hybrid DFT (HSE06) predicts that Cl vacancy in NdOCl (P4/nmm) (remark: further charges may be stable; 4f levels left out) has a donor level (+/0) above Ev of 4.82 eV, a donor level (+/0) below Ec of 1.25 eV, an acceptor level (0/-) above Ev of 5.34 eV and an acceptor level (0/-) below Ec of 0.73 eV.

DFT (r2SCAN) predicts that the (010) face of Y-Ru compound Y3Ru (Pnma) (Y-terminated, with YRu beneath) has an outward relaxation of surface Y atoms relative to the slab center of -0.09 angstrom.

r2SCAN with HSE06 band edges gives Ge on P's site in Ca5Al2P6 (Pbam) (site 4h at 0.01 0.41 0.5, in the growth that favours it most) a defect formation energy E^f for a mid-gap Fermi level of 0.87 eV.

r2SCAN with HSE06 band edges gives a v(O) center in Sr2MgGe2O7 melilite (2c position, (x, y, z) = (0, 0.5, 0.82)) (remark: further charges may be stable) a number of unpaired electrons per defect of charge +2 of 0.00, a number of unpaired electrons per defect of charge +1 of 1 and a number of unpaired electrons per defect of charge 0 of 0.00.

DFT (r2SCAN) predicts that the (10-11) surface of Ti5Si3C (P63/mcm) (ending in half a plane of Ti2C over TiSi) has an outward relaxation of surface Ti atoms relative to the slab center of -0.19 angstrom and an outward relaxation of surface C atoms relative to the slab center of 0.08 angstrom.

DFT (r2SCAN) gives the V-Ni-Al compound VNi3Al2 (P4/mmm) an enthalpy of formation of -0.49 eV per atom.

DFT (r2SCAN) gives a (001)-oriented Zr3SiC surface (Cmcm) (ZrSi-terminated, with Zr beneath) a work function φ of 3.68 eV.

hybrid DFT (HSE06) predicts that a v(Bi) center in magnesium bismuth nitride (Mg3BiN) (Pm-3m) has a triple donor level (3+/2+) above Ev of 0.01 eV, a triple donor level (3+/2+) below Ec of 1.26 eV, a double donor level (2+/+) above Ev of 0.37 eV, a double donor level (2+/+) below Ec of 0.89 eV, a donor level (+/0) above Ev of 1.26 eV and a donor level (+/0) below Ec of 0.00 eV.

DFT (r2SCAN) predicts that the (201) surface of Zr2O(PO4)2 (Cmce) (ending in O (out of ZrO) over 2 O, OP, Zr (out of ZrO) and O) has a specific surface energy of 0.88 J m⁻².

DFT (r2SCAN) gives a (110)-oriented Ba3BiRuIrO9 surface (Cc) (terminated by a half-occupied layer of Ba2Bi2, with O and 2 O beneath, from the bulk band edges) an electron affinity χ of 2.67 eV.

DFT (r2SCAN) gives Sc4SeS2 (R-3m) a mean atomic volume of 19.8 Å^3/atom.

hybrid DFT (HSE06) predicts that N on O's site in SiO2 (Cc) (site 4a at 0.44 0.44 0.02) has a donor level (+/0) above Ev of 1.20 eV, a donor level (+/0) below Ec of 6.30 eV, an acceptor level (0/-) above Ev of 3.75 eV and an acceptor level (0/-) below Ec of 3.75 eV.

r2SCAN+rVV10 with HSE06 band edges gives an Al(Mg) center in Mg2TeSe (I-42d) (growth conditions giving the lowest defect formation energy) (remark: further charges may be stable) a ΔEf(q = +1) with the Fermi energy at the VBM of -1.60 eV and a ΔEf(q = -1) with the Fermi energy at the VBM of 4.35 eV.

hybrid DFT (HSE06) predicts that Ba(Hf)–N(O) in monoclinic HfO2 has a transition level (2+/-) above Ev of 1.99 eV, a transition level (2+/-) below Ec of 3.70 eV, a transition level (-/3-) above Ev of 3.14 eV and a transition level (-/3-) below Ec of 2.54 eV.

DFT (r2SCAN) predicts that the (010) surface of ScSn3 (Cmcm) (ending in 2 Sn over Sc) has a specific surface energy of 0.61 J m⁻².

r2SCAN with HSE06 band edges predicts that an Er(Li) center in Li3Zn2SbO6 (C2/m) (4g site at (0, 0.33, 0)) has a non-4f unpaired-electron count for net charge +2 of 0.00, a non-4f unpaired-electron count for net charge +1 of 1 and a non-4f unpaired-electron count for net charge 0 of 0.00.